DFT results

formula	system	method	remark	result
Cl_O defect in a-Ga-Zn-O (Ga/Zn = 5/1)	O site, d(Ga–O) = 1.81, 1.92 Å and d(Zn–O) = 2.02 Å in the defect-free cell	r2SCAN	a learned potential made the glass; not checked against measurements; one site in one model	reaction energy ΔE for V_O (charge 0) + ½Cl2 → filled site (charge +1) with EF at the conduction band minimum (negative if favourable) -1.22 eV; reaction energy ΔE for V_O (charge +2) + ½Cl2 → filled site (charge +1) with EF at the conduction band minimum (negative if favourable) -2.01 eV
F_O defect in a-In-Ga-O (In/Ga = 1/5)	O site, d(Ga–O) = 1.84, 1.87 Å and d(In–O) = 2.09 Å in the defect-free cell	HISS	a learned potential made the glass; not checked against measurements; one site in one model; includes a lasting rearrangement of the glass	reaction energy ΔE for V_O (charge 0) + ½F2 → filled site (charge +1) with EF at the conduction band minimum (negative if favourable) -4.75 eV